DFT results

Task: estimate the LAK ΔSCF on r²SCAN geometries result for an In atom (with a share of the trapped electrons; neighbours O at 2.07, 2.30 and 2.31 Å; nearest metal In at 2.80 Å; 1.41 Å from the defect) at an O vacancy holding one H (charge -1; as H on metal; the missing O was bonded to 2 In and 1 Zn; nearest metals In at 1.4 Å, In at 2.4 Å, Zn at 2.6 Å, Ga at 3.1 Å and In at 3.7 Å) in low-density non-crystalline InGaZnO₄ (mass density 4.75 g/cm³) (remark: not checked against measurements; a learned potential made the glass; metals trap two of the electrons, and in HSE06 such forms are almost never as stable as charge +1; without the cell's charged background, about 0.2 eV higher per unit of positive charge).
Answer: In 3d chemical shift in binding energy, referenced to the average of all In sites in the defect-free film -0.40 eV